First-principles data

zinc blende GaN (110) (F4̄3m), 9.6 Å film / DFT (PBE) / electron affinity 4.30 eV; vs observed: GaN (P63mc): electron affinity = 4.1 eV (n-type)
SnSi₅ (112̄0) (P3m1), 4.0 Å film, hydrogen-capped / r2SCAN meta-GGA / electron affinity 2.90 eV